Simulation summary

| crystal | symmetry | theory | mean distance from I to its nearest neighbour [Å] |
|---|---|---|---|
| Cs2Ge2I3Br3 | Cm | LDA | 2.797 |